Task: estimate the PBEsol0 result for Ge1 Si7 [P-43m] (remark: doubtful: it includes the strain energy of another functional's geometry).
Answer: ΔE_mix vs. Fd-3m Si and Fd-3m Ge 5.894 meV atom⁻¹

Task: estimate the PW91 result for Si5Ge3 [P-43m] (remark: doubtful: it includes the strain energy of another functional's geometry).
Answer: ΔE_mix vs. Fd-3m Si and Fd-3m Ge 21.69 meV atom⁻¹